First-principles data

| Formula | System | Functional | Remark | ¹⁷O C_Q [MHz] |
|---|---|---|---|---|
| InGaZnO4 in a low-density amorphous state at 4.75 g/cm³ | O atom (bonded to 1 In, 1 Ga and 1 Zn at 1.85 to 2.07 Å), defect-free quenched configuration #7 | HSE06 on r2SCAN geometries | such values missed their lab check; a learned potential made the glass | -4.94 |